[transition-state theory on RPBE//r2SCAN+rVV10] a-SiO2 with 4.1 surface OH sites per nm², etch step (*O)2SiF2 + HF(g) + iPrOH(g) → (*O)SiF3 + *OH + CH3(CH(CH3)(OH))(g) (HF breaking the Si-O back bond, with iPrOH as the proton's relay; once the site has reacted with 1 HF), cleavage of the 1.61 Å bond of the Si initially coordinated by F at 1.57 and 1.58 Å and O at 1.60 and 1.61 Å, cell area 1.45 nm² (remark: r2SCAN+rVV10 missed its lab check on barriers; one patch of a glass that a learned potential made; one site of one small amorphous model; the surface is metastable, as it has a lower form): log10(k/s⁻¹) for barrier crossing from the adsorbed state at 25 °C = -1.3, log10(k/s⁻¹) for barrier crossing from the adsorbed state at 250 °C = 4.8, log10(k/s⁻¹) for barrier crossing from the adsorbed state at 600 °C = 8.0